Relaxed structures from a DFT study of interstitial O near the interface of monoclinic HfO2(001) on amorphous SiO2

They can include metastable forms and reference structures, such as a clean host or a free molecule. Learned potentials proposed many of the starting structures, and made any amorphous part.

A periodic cell (Hf50O179Si39, charge +1, net moment 1 μB), relaxed in r2SCAN:
268
Lattice="11.4649 0 0 0.1224 11.5557 0 0 0 26.6217" pbc="T T T"
O 0.53 4.075 0.028
O 10.49 1.829 0.072
O 2.885 8.643 0.077
O 7.944 8.845 0.098
O 3.447 11.316 0.074
O 1.185 6.723 0.21
O 6.132 4.163 0.283
O 2.774 2.291 0.499
O 9.656 5.29 0.53
O 0.591 9.305 0.503
O 7.45 0.256 0.599
O 5.473 7.013 0.723
Hf 5.678 11.402 0.66
Hf 3.563 6.783 0.919
Hf 9.997 9.019 0.958
Hf 0.775 2.236 1.192
Hf 7.747 4.5 1.208
Hf 9.122 0.792 1.372
Hf 4.715 3.195 1.374
Hf 2.405 10.101 1.529
Hf 0.132 5.58 1.566
O 3.602 4.908 1.737
Hf 6.828 7.995 1.655
O 1.183 0.314 1.753
O 8.3 2.696 1.784
O 5.854 9.733 1.875
O 10.634 7.358 1.993
O 5.472 1.452 2.361
O 7.748 6.17 2.441
O 10.128 10.697 2.382
O 0.911 3.774 2.522
O 3.288 8.357 2.551
O 10.808 1.755 2.715
O 8.615 8.675 2.711
O 6.293 4.032 2.802
O 1.662 6.276 2.822
O 3.854 10.972 2.763
O 3.543 2.863 3.22
O 10.326 5.122 3.224
O 8.137 0.564 3.261
O 1.245 9.744 3.259
O 5.884 7.586 3.472
Hf 0.212 0.01 3.626
Hf 7.141 2.3 3.656
Hf 2.618 4.63 3.676
Hf 9.496 6.976 3.69
Hf 4.835 9.356 3.722
Hf 3.976 1.061 4.005
Hf 10.857 3.359 4.125
Hf 6.318 5.698 4.143
Hf 1.768 7.94 4.103
Hf 8.671 10.312 4.07
O 1.935 0.803 4.385
O 6.656 10.031 4.446
O 8.852 3.042 4.492
O 4.319 5.408 4.457
O 11.224 7.566 4.557
O 5.867 1.326 5.024
O 10.546 10.558 5.027
O 1.303 3.646 5.078
O 8.216 5.938 5.097
O 3.645 8.259 5.141
O 11.145 1.476 5.315
O 4.373 10.733 5.334
O 6.596 3.797 5.366
O 2.06 6.089 5.404
O 8.948 8.399 5.367
O 3.595 2.054 5.893
O 10.495 4.399 5.941
O 1.364 8.978 5.909
O 8.28 11.322 5.905
O 5.954 6.619 6.03
Hf 1.59 1.751 6.252
Hf 8.48 4.071 6.316
Hf 3.926 6.384 6.345
Hf 10.852 8.635 6.321
Hf 6.286 10.971 6.266
Hf 9.905 0.429 6.68
Hf 5.319 2.766 6.683
Hf 3.104 9.668 6.714
Hf 0.768 5.078 6.752
Hf 7.694 7.363 6.761
O 2.119 11.451 7.013
O 8.986 2.257 7.131
O 4.365 4.554 7.111
O 6.733 9.151 7.11
O 11.316 6.875 7.233
O 6.223 1.066 7.643
O 10.879 10.297 7.623
O 1.649 3.376 7.68
O 8.567 5.676 7.745
O 3.999 7.978 7.751
O 0.096 1.308 7.922
O 4.791 10.537 7.919
O 7.018 3.643 7.972
O 2.44 5.949 8.024
O 9.344 8.204 8.039
O 8.81 0.086 8.511
O 4.296 2.459 8.526
O 2.003 9.316 8.496
O 11.139 4.718 8.604
O 6.648 7.056 8.663
Hf 1.078 11.121 8.842
Hf 7.916 1.894 8.882
Hf 3.333 4.246 8.926
Hf 5.651 8.823 8.93
Hf 10.234 6.531 9.052
Hf 4.761 0.617 9.233
Hf 0.144 2.905 9.324
Hf 9.331 9.837 9.33
Hf 7.105 5.227 9.388
Hf 2.479 7.574 9.432
O 2.744 0.29 9.591
O 5.096 4.936 9.834
O 7.357 9.529 9.774
O 9.64 2.413 9.889
O 0.515 7.118 9.936
O 2.017 3.208 10.241
O 11.214 10.107 10.17
O 6.626 0.854 10.253
O 8.972 5.367 10.348
O 4.397 7.781 10.382
O 0.474 0.978 10.491
O 7.328 3.331 10.514
O 5.106 10.277 10.533
O 2.832 5.628 10.608
O 9.664 7.921 10.775
O 4.378 1.647 11.034
O 2.06 8.906 11.091
O 11.27 3.864 11.244
O 8.943 10.912 11.153
Hf 2.4 1.354 11.343
Hf 9.224 3.685 11.539
O 6.731 6.177 11.49
Hf 4.725 5.975 11.582
Hf 7.01 10.469 11.64
Hf 11.549 8.283 11.713
Hf 6.178 2.223 11.797
Hf 10.721 11.504 11.753
Hf 3.761 9.572 11.886
Hf 1.553 4.648 11.999
Hf 8.38 7.067 12.422
O 2.838 11.263 12.358
O 5.084 3.924 12.473
O 1.459 6.918 12.54
O 7.483 8.807 12.478
O 11.159 9.938 12.749
O 2.607 2.992 12.763
O 7.196 0.649 12.885
O 0.77 1.024 12.884
O 9.714 1.48 12.91
O 7.738 3.022 13.006
O 9.383 4.997 13.029
O 3.962 7.845 12.99
O 5.266 10.604 13.139
O 3.329 5.472 13.234
O 10.478 7.141 13.248
Si 4.034 3.211 13.521
O 4.82 1.703 13.589
O 0.497 4.835 13.637
Si 2.717 6.947 13.558
Si 8.287 1.632 13.661
Si 10.594 5.613 13.937
O 0.974 1.136 14.2
Si 4.912 0.173 14.289
O 7.988 6.819 14.372
O 1.584 9.969 14.492
O 3.878 3.589 15.043
O 2.286 7.43 15.044
Si 0.759 11.267 15.055
O 3.711 11.499 15.174
O 8.167 1.625 15.278
O 10.669 10.97 15.284
O 6.066 0.219 15.408
O 10.375 5.311 15.515
O 9.107 8.861 15.511
Si 1.744 8.818 15.666
Si 8.209 7.521 15.792
Si 6.855 1.356 16.244
O 0.239 8.739 16.249
Si 10.331 9.628 16.181
O 1.352 0.144 16.432
O 5.985 2.729 16.399
O 6.787 7.878 16.435
Si 4.599 3.584 16.483
Si 2.999 11.11 16.576
O 2.814 9.491 16.698
O 4.78 5.148 16.82
O 8.955 6.713 17.011
Si 10.227 5.719 17.078
O 3.538 2.916 17.491
O 0.132 6.452 17.529
O 9.958 10.101 17.648
O 7.181 0.77 17.711
O 4.621 7.69 17.718
O 3.557 0.281 17.827
Si 6.131 8.296 17.838
O 6.376 9.88 17.948
Si 4.215 6.139 17.979
O 2.625 6.019 18.139
O 10.018 4.563 18.229
Si 3.143 1.726 18.494
O 1.564 1.739 18.781
Si 1.172 6.33 18.757
Si 7.013 11.113 18.781
O 6.721 7.636 19.208
Si 9.994 10.581 19.18
O 10.789 0.343 19.317
O 4.981 5.633 19.306
O 8.425 10.817 19.541
O 1.209 7.713 19.574
Si 10.719 4.322 19.71
O 0.665 5.126 19.707
O 4.022 1.888 19.822
Si 0.389 1.431 19.857
O 5.873 11.425 19.87
O 11.001 2.777 20.036
Si 6.179 6.387 20.084
O 10.692 9.427 20.075
O 7.405 5.389 20.346
Si 0.696 8.892 20.526
O 1.819 10.074 20.466
Si 4.812 0.828 20.755
O 9.826 4.852 20.952
O 1.121 0.93 21.23
O 5.518 6.801 21.514
O 3.646 0.006 21.56
O 5.878 1.656 21.625
Si 8.358 4.979 21.587
Si 2.179 11.195 21.6
O 5.272 4.165 22.003
O 0.578 8.405 22.068
O 7.802 3.554 22.187
Si 6.296 2.981 22.427
Si 5.058 5.67 22.578
O 8.301 6.157 22.725
O 1.717 10.559 23.038
O 3.552 5.796 23.081
Si 0.747 9.282 23.416
O 5.996 5.803 23.891
O 10.771 9.767 23.945
O 6.105 2.507 23.971
Si 7.387 6.58 24.015
O 10.144 0.672 24.296
O 1.692 4.691 24.337
O 7.115 8.148 24.256
O 11.236 2.972 24.386
Si 3.207 5.169 24.543
O 8.278 10.403 24.479
O 3.552 1.421 24.577
O 1.335 8.355 24.596
O 10.687 5.485 24.742
Si 9.811 10.744 24.78
Si 4.814 2.436 24.915
O 4.114 3.88 24.944
Si 0.32 4.348 25.039
Si 11.094 1.596 25.173
Si 7.273 9.406 25.279
O 8.128 6.012 25.351
O 1.13 1.062 25.644
O 3.446 6.229 25.682
O 5.939 10.191 25.703
Si 9.684 6.203 25.778
Si 2.762 1.087 25.958
O 10.142 7.712 26
Si 1.384 8.203 26.193
O 5.208 1.823 26.385
O 9.976 10.759 26.401

A periodic cell (Hf50O179Si39, charge +1, net moment 1 μB), relaxed in r2SCAN:
268
Lattice="11.4649 0 0 0.1224 11.5557 0 0 0 26.6217" pbc="T T T"
O 10.499 1.841 0.113
O 0.524 4.083 0.063
O 2.902 8.642 0.109
O 7.954 8.834 0.104
O 3.456 11.328 0.083
O 1.184 6.735 0.233
O 6.189 4.159 0.298
O 2.8 2.304 0.512
O 9.658 5.326 0.518
O 0.611 9.322 0.526
O 7.473 0.271 0.614
Hf 5.704 11.412 0.656
O 5.478 7.016 0.773
Hf 3.566 6.788 0.981
Hf 10.017 9.028 0.977
Hf 0.797 2.248 1.217
Hf 7.789 4.509 1.24
Hf 9.144 0.795 1.399
Hf 4.751 3.198 1.362
Hf 2.431 10.116 1.546
Hf 0.146 5.591 1.583
Hf 6.848 8.006 1.671
O 1.209 0.327 1.774
O 8.342 2.708 1.82
O 3.643 4.901 1.762
O 5.881 9.749 1.889
O 10.658 7.371 2.016
O 5.502 1.47 2.356
O 10.158 10.709 2.413
O 0.94 3.792 2.545
O 7.777 6.188 2.465
O 3.32 8.38 2.581
O 10.842 1.768 2.749
O 8.64 8.692 2.732
O 6.328 4.048 2.823
O 1.711 6.293 2.818
O 3.882 10.991 2.777
O 3.578 2.873 3.231
O 10.34 5.129 3.233
O 8.159 0.575 3.28
O 1.274 9.758 3.28
O 5.922 7.611 3.502
Hf 0.249 0.026 3.652
Hf 7.18 2.32 3.674
Hf 2.66 4.638 3.686
Hf 9.527 6.994 3.713
Hf 4.873 9.379 3.737
Hf 4.01 1.079 4.014
Hf 10.895 3.375 4.149
Hf 1.803 7.954 4.12
Hf 8.712 10.33 4.093
Hf 6.355 5.718 4.161
O 1.971 0.826 4.402
O 8.891 3.042 4.532
O 4.355 5.435 4.468
O 6.697 10.053 4.467
O 11.259 7.573 4.583
O 5.901 1.348 5.033
O 1.341 3.665 5.096
O 8.253 5.96 5.119
O 10.587 10.578 5.056
O 3.681 8.28 5.159
O 4.412 10.754 5.347
O 11.187 1.498 5.353
O 6.64 3.822 5.384
O 2.095 6.112 5.411
O 8.99 8.423 5.396
O 3.636 2.072 5.908
O 1.402 8.997 5.923
O 8.325 11.363 5.923
O 10.534 4.439 5.952
O 5.995 6.642 6.054
Hf 1.634 1.774 6.272
Hf 8.523 4.095 6.338
Hf 10.896 8.659 6.346
Hf 6.329 10.999 6.277
Hf 3.965 6.412 6.354
Hf 9.949 0.446 6.713
Hf 5.36 2.792 6.692
Hf 3.143 9.69 6.725
Hf 0.808 5.109 6.764
Hf 7.732 7.392 6.783
O 2.152 11.469 7.019
O 4.396 4.575 7.105
O 6.783 9.186 7.13
O 9.075 2.301 7.192
O 11.372 6.912 7.275
O 10.925 10.316 7.649
O 6.277 1.095 7.654
O 1.681 3.406 7.692
O 8.616 5.709 7.762
O 4.043 8.007 7.766
O 4.832 10.565 7.926
O 0.144 1.323 7.978
O 7.073 3.667 7.986
O 2.478 5.978 8.028
O 9.39 8.232 8.089
O 8.849 0.104 8.534
O 4.346 2.491 8.532
O 2.039 9.342 8.511
O 11.175 4.755 8.622
O 6.707 7.101 8.683
Hf 7.976 1.92 8.911
Hf 3.383 4.278 8.931
Hf 5.701 8.864 8.949
Hf 1.137 11.145 8.867
Hf 10.293 6.573 9.092
Hf 4.809 0.644 9.228
Hf 0.197 2.948 9.345
Hf 7.176 5.268 9.39
Hf 2.537 7.595 9.443
Hf 9.39 9.867 9.383
O 2.783 0.341 9.585
O 5.162 4.987 9.802
O 7.401 9.576 9.81
O 9.704 2.33 10.015
O 0.557 7.17 10.012
O 2.061 3.255 10.243
O 11.245 10.268 10.209
O 6.662 0.894 10.259
O 9.033 5.424 10.366
O 4.445 7.819 10.38
O 7.412 3.375 10.52
O 5.126 10.306 10.547
O 0.569 1.113 10.588
O 2.888 5.661 10.591
O 9.761 8.022 10.853
O 4.418 1.674 11.013
O 2.115 8.911 11.096
O 11.283 3.925 11.234
O 8.979 10.984 11.199
Hf 2.489 1.339 11.384
O 6.797 6.239 11.503
Hf 9.25 3.735 11.604
Hf 4.792 6.011 11.558
Hf 10.56 0.268 11.682
Hf 7.037 10.535 11.66
Hf 6.193 2.295 11.783
Hf 0.208 8.331 11.785
Hf 3.807 9.583 11.934
Hf 1.571 4.663 11.967
O 2.79 11.226 12.322
O 5.096 3.987 12.377
O 1.542 6.87 12.524
Hf 8.426 7.141 12.471
O 7.529 8.879 12.509
O 11.335 10.232 12.699
O 2.604 2.982 12.761
O 7.212 0.756 12.891
O 9.625 1.749 12.853
O 4.017 7.763 12.974
O 7.643 3.185 13.063
O 9.45 5.085 13.065
O 5.314 10.687 13.102
O 3.385 5.368 13.198
O 10.571 7.235 13.308
O 0.416 0.711 13.472
O 4.868 1.837 13.531
Si 4.029 3.37 13.484
O 0.545 4.865 13.63
Si 2.792 6.846 13.565
Si 8.219 1.8 13.691
Si 10.68 5.683 13.975
O 0.527 1.853 14.148
O 1.511 9.296 14.101
Si 4.914 0.299 14.206
Si 0.484 10.645 14.284
O 8.013 6.88 14.397
O 3.496 0.111 14.905
O 3.921 3.656 15.027
O 10.509 10.315 14.991
O 2.429 7.122 15.11
O 8.101 1.727 15.302
O 5.993 0.297 15.394
O 10.513 5.431 15.564
Si 1.832 8.565 15.554
O 1.222 11.285 15.646
Si 8.108 7.251 15.957
Si 2.744 11.088 16.125
O 9.2 8.424 16.179
Si 6.788 1.399 16.268
O 0.424 8.514 16.321
Si 10.479 9.361 16.302
O 2.944 9.476 16.287
O 5.889 2.736 16.515
Si 4.487 3.572 16.528
O 6.662 7.714 16.465
O 4.644 5.112 16.955
O 8.568 6.078 17.005
Si 10.085 5.534 17.134
O 3.329 2.868 17.398
O 3.041 0.241 17.493
O 10.383 10.257 17.617
O 7.146 0.729 17.685
O 4.418 7.694 17.652
O 11.164 6.536 17.823
Si 5.936 8.274 17.782
O 6.23 9.86 17.799
O 2.361 6.054 17.997
Si 3.971 6.167 17.989
O 10.102 4.251 18.16
Si 2.88 1.624 18.318
Si 6.97 11.01 18.674
O 1.341 1.734 18.769
Si 0.979 6.328 18.802
O 6.476 7.698 19.208
Si 10.022 10.526 19.158
O 8.405 10.588 19.308
O 4.644 5.78 19.409
O 10.635 0.338 19.58
O 3.891 1.604 19.56
Si 10.673 4.23 19.715
O 0.607 5.058 19.732
O 1.197 7.655 19.67
O 5.91 11.323 19.849
Si 0.303 1.409 19.978
Si 5.949 6.454 20.094
O 10.65 9.343 20.071
O 10.953 2.757 20.275
O 7.175 5.426 20.27
O 1.762 10.053 20.484
Si 4.756 0.743 20.612
Si 0.653 8.859 20.568
O 9.647 4.898 20.772
O 1.168 0.922 21.272
O 5.725 1.752 21.403
Si 8.201 5.008 21.453
O 3.784 11.492 21.524
O 5.424 6.868 21.575
Si 2.19 11.159 21.607
O 5.155 4.217 22.014
O 7.677 3.572 22.056
O 0.538 8.404 22.118
Si 6.176 2.993 22.308
Si 5 5.714 22.627
O 8.217 6.169 22.614
O 1.755 10.533 23.058
O 3.513 5.85 23.173
Si 0.764 9.281 23.452
O 6.033 2.424 23.831
O 5.989 5.815 23.906
Si 7.388 6.59 23.959
O 10.807 9.793 24.002
O 7.123 8.157 24.238
O 10.137 0.689 24.333
O 11.188 2.996 24.426
O 1.736 4.589 24.394
O 8.299 10.4 24.5
O 3.526 1.428 24.578
Si 3.221 5.145 24.606
O 1.358 8.351 24.625
O 10.765 5.538 24.756
Si 9.822 10.757 24.815
Si 4.819 2.409 24.875
O 4.181 3.88 24.962
Si 0.332 4.35 25.07
Si 11.085 1.615 25.207
O 8.189 6.026 25.257
Si 7.287 9.396 25.281
O 1.129 1.094 25.674
O 5.958 10.189 25.713
O 3.44 6.184 25.766
Si 9.713 6.235 25.759
Si 2.764 1.1 25.971
O 10.162 7.743 26.012
Si 1.4 8.211 26.22
O 5.243 1.818 26.348
O 9.982 10.775 26.438

A periodic cell (Hf50O179Si39, charge +1, net moment 1 μB), relaxed in r2SCAN:
268
Lattice="11.4649 0 0 0.1224 11.5557 0 0 0 26.6217" pbc="T T T"
O 0.537 4.083 0.045
O 10.492 1.842 0.099
O 2.893 8.646 0.097
O 7.949 8.842 0.106
O 3.453 11.323 0.085
O 1.186 6.736 0.206
O 6.165 4.16 0.29
O 2.793 2.3 0.513
O 9.662 5.303 0.527
O 0.602 9.32 0.519
O 7.46 0.253 0.637
Hf 5.687 11.405 0.681
O 5.473 7.013 0.763
Hf 3.561 6.785 0.95
Hf 10.009 9.025 0.971
Hf 0.789 2.243 1.207
Hf 7.773 4.5 1.225
Hf 9.137 0.792 1.399
Hf 4.743 3.196 1.371
Hf 2.426 10.11 1.546
Hf 0.151 5.59 1.572
O 3.63 4.901 1.747
Hf 6.845 7.995 1.669
O 1.205 0.322 1.771
O 8.321 2.696 1.802
O 5.876 9.733 1.89
O 10.652 7.364 1.997
O 5.5 1.463 2.367
O 10.155 10.702 2.41
O 0.938 3.784 2.534
O 7.774 6.176 2.453
O 3.318 8.372 2.573
O 10.833 1.762 2.733
O 8.636 8.686 2.722
O 6.317 4.04 2.813
O 1.707 6.291 2.809
O 3.887 10.986 2.767
O 3.575 2.868 3.234
O 10.358 5.133 3.231
O 8.174 0.576 3.302
O 1.278 9.755 3.28
O 5.924 7.599 3.503
Hf 0.239 0.019 3.645
Hf 7.169 2.312 3.674
Hf 2.653 4.634 3.678
Hf 9.525 6.986 3.697
Hf 4.869 9.366 3.738
Hf 4.008 1.068 4.02
Hf 10.887 3.368 4.135
Hf 1.808 7.947 4.119
Hf 8.702 10.315 4.097
Hf 6.35 5.702 4.155
O 1.967 0.814 4.398
O 8.882 3.068 4.488
O 4.352 5.412 4.468
O 6.689 10.057 4.455
O 11.259 7.585 4.553
O 5.904 1.326 5.044
O 1.341 3.652 5.09
O 8.25 5.944 5.104
O 10.588 10.563 5.061
O 3.688 8.261 5.162
O 11.174 1.482 5.329
O 4.402 10.74 5.342
O 6.628 3.798 5.379
O 2.098 6.101 5.402
O 8.98 8.404 5.368
O 3.634 2.058 5.911
O 10.53 4.398 5.948
O 1.406 8.985 5.927
O 8.326 11.288 5.965
O 5.993 6.603 6.054
Hf 1.626 1.763 6.261
Hf 8.514 4.075 6.323
Hf 10.89 8.655 6.32
Hf 6.317 10.984 6.285
Hf 3.966 6.378 6.36
Hf 9.95 0.438 6.714
Hf 5.357 2.766 6.708
Hf 0.809 5.09 6.75
Hf 3.152 9.669 6.731
Hf 7.733 7.368 6.762
O 2.166 11.457 7.019
O 8.978 2.235 7.098
O 4.404 4.55 7.131
O 6.745 9.14 7.093
O 11.352 6.889 7.21
O 6.271 1.067 7.674
O 1.697 3.389 7.697
O 8.612 5.684 7.747
O 10.934 10.291 7.674
O 4.056 7.976 7.773
O 0.148 1.328 7.926
O 4.829 10.549 7.927
O 7.058 3.658 7.989
O 2.487 5.949 8.031
O 9.386 8.226 8.03
O 2.071 9.327 8.526
O 8.934 0.13 8.603
O 4.343 2.457 8.553
O 11.192 4.755 8.57
O 6.709 7.072 8.687
Hf 1.152 11.146 8.842
Hf 7.966 1.912 8.897
Hf 5.721 8.842 8.933
Hf 3.366 4.231 8.958
Hf 10.267 6.541 9.017
Hf 4.793 0.618 9.274
Hf 0.215 2.955 9.328
Hf 7.12 5.24 9.401
Hf 2.568 7.565 9.43
Hf 9.44 9.829 9.366
O 2.782 0.295 9.618
O 7.449 9.604 9.715
O 9.679 2.588 9.775
O 5.131 4.92 9.861
O 0.571 7.125 9.904
O 6.691 0.857 10.291
O 2.072 3.195 10.289
O 11.352 10.143 10.256
O 8.971 5.492 10.366
O 4.476 7.764 10.405
O 0.53 1.034 10.494
O 5.189 10.258 10.513
O 7.36 3.344 10.55
O 2.876 5.618 10.627
O 9.752 7.97 10.733
O 4.402 1.619 11.075
O 2.145 8.821 11.132
O 11.289 4.037 11.164
O 9.063 10.858 11.25
Hf 2.409 1.223 11.465
Hf 9.236 3.766 11.523
O 6.749 6.113 11.546
Hf 4.75 5.919 11.641
Hf 7.09 10.481 11.622
Hf 10.732 0.007 11.75
Hf 0.198 8.177 11.661
Hf 6.207 2.217 11.821
Hf 3.908 9.459 11.893
Hf 1.585 4.592 12.01
O 9.855 1.846 12.183
O 7.502 8.752 12.339
O 3.022 11.127 12.301
Hf 8.441 7.049 12.373
O 5.051 3.841 12.529
O 1.502 6.82 12.531
O 2.564 2.869 12.812
O 10.879 9.78 12.789
O 7.236 0.676 12.958
O 4.016 7.718 13.023
O 0.674 0.58 13.135
O 7.711 3.055 13.089
O 9.372 4.982 13.09
O 5.476 10.508 13.087
O 10.548 7.078 13.157
O 3.329 5.38 13.283
O 9.735 1.428 13.588
O 4.791 1.58 13.628
Si 4.001 3.084 13.554
O 0.495 4.749 13.645
Si 2.735 6.863 13.585
Si 8.123 1.713 13.886
Si 10.632 5.592 13.94
O 1.399 9.778 14.192
Si 4.995 0.023 14.253
O 8.088 6.967 14.339
Si 0.741 11.299 14.504
O 2.214 7.385 15.028
O 3.837 10.962 14.988
O 3.784 3.458 15.066
O 10.732 11.021 15.137
O 6.022 0.195 15.478
O 7.978 1.749 15.483
O 10.443 5.43 15.539
Si 1.486 8.754 15.499
O 8.863 9.153 15.6
O 1.493 0.406 15.696
Si 8.173 7.673 15.77
O 11.416 8.605 15.946
Si 10.269 9.767 16.071
Si 2.868 11.089 16.263
Si 6.679 1.343 16.404
O 6.695 7.824 16.385
Si 4.397 3.546 16.545
O 5.757 2.66 16.596
O 2.351 9.577 16.603
O 4.631 5.118 16.788
O 8.983 6.896 16.966
Si 10.231 5.878 17.081
O 3.417 0.293 17.499
O 3.27 2.954 17.531
O 0.096 6.627 17.618
O 4.505 7.682 17.649
O 10.193 10.298 17.573
O 7.045 0.74 17.845
Si 6.02 8.273 17.77
O 6.228 9.861 17.883
Si 4.126 6.13 17.952
O 2.55 5.988 18.144
O 9.992 4.694 18.201
Si 2.982 1.608 18.369
O 1.421 1.471 18.718
Si 1.152 6.396 18.813
Si 6.921 10.994 18.807
O 6.624 7.646 19.15
Si 9.975 10.534 19.148
O 4.927 5.638 19.264
O 8.371 10.587 19.42
O 10.594 0.345 19.565
O 3.943 1.664 19.646
Si 10.679 4.376 19.671
O 0.605 5.202 19.749
O 1.333 7.746 19.659
Si 0.294 1.411 19.887
O 11.007 2.826 19.918
Si 6.113 6.402 20.048
O 10.691 9.336 19.973
O 5.841 11.252 19.977
O 7.354 5.422 20.313
Si 0.694 8.923 20.535
O 1.744 10.17 20.491
Si 4.752 0.76 20.711
O 9.765 4.828 20.925
O 1.083 1.026 21.271
O 5.794 1.721 21.47
O 5.461 6.82 21.481
O 3.592 0.046 21.616
Si 8.301 4.989 21.55
Si 2.117 11.272 21.64
O 5.206 4.197 21.99
O 7.728 3.567 22.139
O 0.543 8.464 22.082
Si 6.222 2.987 22.355
Si 5.027 5.703 22.572
O 8.28 6.168 22.689
O 3.536 5.838 23.113
O 1.659 10.623 23.072
Si 0.721 9.32 23.439
O 6.048 2.445 23.88
O 5.993 5.832 23.866
Si 7.391 6.595 23.994
O 10.741 9.772 23.981
O 10.14 0.687 24.323
O 7.126 8.164 24.253
O 11.228 2.984 24.408
O 1.715 4.664 24.361
O 8.262 10.432 24.51
O 3.526 1.429 24.583
Si 3.222 5.17 24.564
O 1.339 8.396 24.607
O 10.718 5.507 24.75
Si 9.795 10.765 24.81
Si 4.809 2.421 24.892
O 4.151 3.886 24.936
Si 0.332 4.356 25.054
Si 11.09 1.611 25.199
O 8.149 6.023 25.317
Si 7.271 9.41 25.294
O 1.127 1.08 25.678
O 3.458 6.214 25.718
O 5.935 10.187 25.727
Si 9.695 6.218 25.775
Si 2.763 1.095 25.975
O 10.149 7.727 26.01
Si 1.391 8.221 26.202
O 5.225 1.823 26.364
O 9.973 10.776 26.43
